Simulation summary

Formula & Space group & Case & observed & Theory & Remark & Result \\
\hline
AlScCdTe$_4$ & I$\bar{4}$ & - & - & SevenNet-l3i5 (machine-learned potential) & - & lowest optical-branch frequency at the BZ center (negative for an imaginary mode) 43.63 cm^-1 \\
beta-tridymite SiO2 & P63/mmc & +1.6% uniaxial strain along [0001], other dimensions held & - & GGA-PBEsol & - & lowest optical-branch frequency at the BZ center (negative for an imaginary mode) -57.58 cm^-1 \\
marcasite-type RuAs$_2$ & Pnnm & - & - & PET-MAD-S 1.6+D3(BJ) (machine-learned potential) & - & lowest optical-branch frequency at the BZ center (negative for an imaginary mode) 131.6 cm^-1 \\
cubic perovskite CsCaF3 & Pm-3m & - & - & r²SCAN & - & lowest optical-branch frequency at the BZ center (negative for an imaginary mode) 94.42 cm^-1; mean electronic dielectric constant ε$_∞$ 2.272; zero-frequency electronic refractive index (directional average) 1.507; n$_e$ − n$_o$ 0.000 \\
InSc$_5$N$_6$ & C2/m & - & - & GGA-PBEsol & - & lowest optical-branch frequency at the BZ center (negative for an imaginary mode) 124.9 cm^-1 \\
CuCdSSe & Pmm2 & - & - & MACE-MPA-0 (machine-learned potential) & - & lowest optical-branch frequency at the BZ center (negative for an imaginary mode) 60.62 cm^-1 \\
ZrSiTe & P4/nmm & - & - & GGA-PBE & - & lowest optical-branch frequency at the BZ center (negative for an imaginary mode) 68.49 cm^-1 \\
zinc-blende ZnS & F-43m & +1.5% biaxial strain in the (001) plane & - & PET-OMat-S (machine-learned potential) & - & lowest optical-branch frequency at the BZ center (negative for an imaginary mode) 252.4 cm^-1 \\
Ag2Sb & R-3m & - & - & GGA-PBEsol & - & lowest optical-branch frequency at the BZ center (negative for an imaginary mode) 50.01 cm^-1 \\
Zn2InAl3O8 & R-3m & - & - & GGA-PBEsol & - & lowest optical-branch frequency at the BZ center (negative for an imaginary mode) 134.4 cm^-1; mean electronic dielectric constant ε$_∞$ 3.777; zero-frequency electronic refractive index (directional average) 1.943; n$_e$ − n$_o$ 0.086 \\
NbLuO$_4$ & P$\bar{4}$m2 & - & - & GGA-PBEsol & - & lowest optical-branch frequency at the BZ center (negative for an imaginary mode) -171.8 cm^-1; mean electronic dielectric constant ε$_∞$ 6.591 \\
LuYO$_3$ & P3m1 & +0.8% [0001] uniaxial strain & - & GGA-PBEsol & - & lowest optical-branch frequency at the BZ center (negative for an imaginary mode) 121.3 cm^-1; mean electronic dielectric constant ε$_∞$ 4.433; zero-frequency electronic refractive index (directional average) 2.106; n$_e$ − n$_o$ -0.041 \\
Cs$_3$As$_5$O$_9$ & P31m & - & - & GGA-PBEsol & - & lowest optical-branch frequency at the BZ center (negative for an imaginary mode) -28.90 cm^-1; mean electronic dielectric constant ε$_∞$ 3.189; zero-frequency electronic refractive index (directional average) 1.786; n$_e$ − n$_o$ -0.149 \\
InF$_3$ & Pm$\bar{3}$m & fixed ScF$_3$ cell & - & GGA-PBE & doubtful & lowest optical-branch frequency at the BZ center (negative for an imaginary mode) 13.64 cm^-1 \\
L10 AlTi & - & biaxial ε$_∥$ = -1.2%, (100) plane & - & GGA-PBEsol & - & lowest optical-branch frequency at the BZ center (negative for an imaginary mode) 278.5 cm^-1 \\
ZrHf & Cmmm & - & - & GGA-PBE & - & lowest optical-branch frequency at the BZ center (negative for an imaginary mode) -64.00 cm^-1 \\
Cd$_3$SeTe$_2$ & P3m1 & - & - & Stillinger-Weber (force field) & - & lowest optical-branch frequency at the BZ center (negative for an imaginary mode) 46.62 cm^-1 \\
Cs2SiBrI5 & I4mm & - & - & MACE-MPA-0 (machine-learned potential) & - & lowest optical-branch frequency at the BZ center (negative for an imaginary mode) 13.40 cm^-1 \\
tetragonal BiOCl & - & - & refractive index 2.15 (tetragonal, E0_1 type, at 589 nm), size of the birefringence 0.03 (bismoclite, at 589 nm) & PBE+D3(BJ) & - & lowest optical-branch frequency at the BZ center (negative for an imaginary mode) 69.65 cm^-1; mean electronic dielectric constant ε$_∞$ 6.152; zero-frequency electronic refractive index (directional average) 2.480; n$_e$ − n$_o$ -0.275 \\
Lu$_2$MgO$_4$ & I4/mmm & pressure: 4.5 GPa & - & MACE-MPA-0+D3(BJ) (machine-learned potential) & - & lowest optical-branch frequency at the BZ center (negative for an imaginary mode) -105.9 cm^-1 \\
tetradymite-type Sb$_2$SeTe$_2$ & R$\bar{3}$m & biaxial ε$_∥$ = -2%, (0001) plane & - & PBE+D3(BJ) & - & lowest optical-branch frequency at the BZ center (negative for an imaginary mode) 49.43 cm^-1 \\
tetragonal WSi$_2$ & - & biaxial ε$_∥$ = -1.6%, (001) plane & - & GGA-PBE & - & lowest optical-branch frequency at the BZ center (negative for an imaginary mode) 271.9 cm^-1 \\
V4C3N & Pm-3m & - & - & PET-OMat-S (machine-learned potential) & - & lowest optical-branch frequency at the BZ center (negative for an imaginary mode) 124.9 cm^-1 \\
TiAl3-type Ga$_3$Nb & - & - & - & GGA-PBEsol & - & lowest optical-branch frequency at the BZ center (negative for an imaginary mode) 96.98 cm^-1 \\
MgSiO$_3$ & Imm2 & Imm2 before geometry optimization & - & rigid-ion Morse (force field) & - & lowest optical-branch frequency at the BZ center (negative for an imaginary mode) -107.9 cm^-1 \\
BaSr2Ti3O9 & P-3m1 & - & - & MACE-MPA-0+D3(BJ) (machine-learned potential) & - & lowest optical-branch frequency at the BZ center (negative for an imaginary mode) -118.8 cm^-1 \\
orthorhombic InS & Pnnm & shear strain of +1.5% between the [100] and [001] directions & - & GGA-PBEsol & - & lowest optical-branch frequency at the BZ center (negative for an imaginary mode) 38.84 cm^-1 \\
calcite-type AlBO$_3$ & - & - & - & r²SCAN & - & lowest optical-branch frequency at the BZ center (negative for an imaginary mode) 325.5 cm^-1 \\
Rh$_2$YSi$_2$ & I4/mmm & - & - & r²SCAN & - & lowest optical-branch frequency at the BZ center (negative for an imaginary mode) 136.4 cm^-1 \\
Hf$_3$Si$_3$N$_8$ & C2 & - & - & MACE-MPA-0 (machine-learned potential) & - & lowest optical-branch frequency at the BZ center (negative for an imaginary mode) 79.57 cm^-1 \\
wurtzite BP & P6$_3$mc & biaxial ε$_∥$ = -1%, (0001) plane & - & GGA-PBE & - & lowest optical-branch frequency at the BZ center (negative for an imaginary mode) 215.9 cm^-1 \\
NbZrCN & P4/mmm & -0.5% [001] uniaxial strain & - & GGA-PBEsol & - & lowest optical-branch frequency at the BZ center (negative for an imaginary mode) 204.5 cm^-1 \\